ωB97M-V//ωB97X-D3(BJ) predicts that gaseous HfF(NMe2)2⁻ (anion of: bis(dimethylamido)fluorohafnium) has a 2S+1 (ground state) of 1.
PBEsol predicts that wurtzite AlN alloyed with Li and Ta at 16.7% and 16.7% of the cation sites, respectively (stress-free, Al₃₂Li₈Ta₈N₄₈ SQS supercell, one configuration) (remark: the same calculation in r2SCAN+rVV10 missed its lab check; functionals disagree widely) has a thickness-extensional coupling factor squared, k_t² of 41.5 %.
HSE06 gives the Fe(Si) defect in 3C-silicon carbide in F-43m, cubic (each chemical potential set to the energy per atom of the pure element) (remark: a hybrid suits this metal reservoir poorly; not checked against measurements) a ΔHf (EF = E_VBM + Eg/2) of 3.77 eV, an energetically most favorable charge state, Fermi level halfway between VBM and CBM of -1 e, a defect formation energy of the +2 charge state for EF at the valence band edge of 3.20 eV, a defect formation energy of the +1 charge state for EF at the valence band edge of 3.30 eV, a defect formation energy of the 0 charge state for EF at the valence band edge of 3.88 eV and a defect formation energy of the -1 charge state for EF at the valence band edge of 4.89 eV.
r²SCAN+rVV10 gives a free-standing (100) slab of monoclinic (P21/c) Hf₀.₅Zr₀.₅O₂ with 4 cation layers (plane-by-plane Hf/Zr ordering, uncovered surfaces) (remark: not checked against measurements; the k-mesh can miss a band edge) an EA (bulk band edge, mean of both faces) of 3.57 eV.
r2SCAN predicts that wurtzite GaN with Er on 41.7% of the cation sites (stress-free, one quasi-random Ga28Er20N48 cell) (remark: not checked against measurements) has a thickness-extensional coupling factor squared, k_t² of 12.3 %.
B2GP-PLYP-D3(BJ)//ωB97X-D3(BJ) predicts that gaseous Mo(CO)(NO) (name: carbonyl(nitrosyl)molybdenum) (remark: not checked against measurements; the double hybrid and the other functionals disagree; spin-contaminated; not a one-electron transition, so may not be a spectrum's first strong band) has an anion vertical detachment energy of 1.96 eV.
r²SCAN+rVV10//rev-vdW-DF2 gives CHCHCCHCH(ads) → CHCHCCH(ads) + CH(ads) on mixed-terminated (Co/Si) CoSi₂(110) (remark: the same calculation in rev-vdW-DF2 missed its lab check) an activation energy from the adsorbed reactant of 1.93 eV.
r2SCAN gives wurtzite AlN alloyed with Zn and Zr at 16.7% and 16.7% of the cation sites, respectively ((0001)-oriented film at +1% biaxial strain, single Al₃₂Zn₈Zr₈N₄₈ special quasirandom structure) (remark: the same calculation in r2SCAN+rVV10 missed its lab check) an εxx^∞ (x ⊥ c) of 5.22 and a high-frequency dielectric constant parallel to the c axis of 5.41.
harmonic transition-state theory on optB88-vdW//rev-vdW-DF2 predicts that the reaction CH3CO* → CH3* + CO* on Ru(10-15) (remark: the same calculation in rev-vdW-DF2 missed its lab check on barriers) has a log10 k_fwd (s⁻¹) at 200 °C of 6.6, a log10 k_fwd (s⁻¹) at 300 °C of 7.9, a log10 k_fwd (s⁻¹) at 400 °C of 8.9 and a log₁₀(k_−1/s⁻¹), reverse step, per site with θ = 1 for each reacting adsorbate, T = 300 °C of 1.2.
rev-vdW-DF2 gives O in place of one Ti atom 2.2 Å below the TiN(100) surface (O relaxes off the site) (remark: run without spin, though it may be magnetic) a z(O) − z(top atoms of clean surface) of -0.59 angstrom, an O displacement from the ideal lattice site of 1.61 angstrom, a shortest O–N distance of 1.49 angstrom, a q_Bader(O) of -0.86 e and a maximum host-atom displacement Δr_max of 0.90 angstrom.
r²SCAN+rVV10 predicts that Ti(OiPr)4 adsorbed on amorphous HfO2 with 6.7 OH per nm² (coverage 0.42 × 10¹⁴ cm⁻², molecular state) (remark: not checked against measurements; one small patch, and a learned potential made the glass) has a ΔE_ads (negative means binding) of -2.56 eV.
DD-RSH-CAM gives the Ta(Si) defect in β-silicon nitride in P6₃/m, hexagonal (remark: spin-orbit coupling matters here, and is left out; less sure for a partly filled d or f shell; this method missed its lab check) an E(0/+) - E_VBM of 3.66 eV, an E_CBM - E(0/+) of 3.22 eV, an E(−/0) - E_VBM of 5.01 eV, an E_CBM - E(−/0) of 1.87 eV, an E(2−/−) - E_VBM of 5.81 eV and an E_CBM - E(2−/−) of 1.07 eV.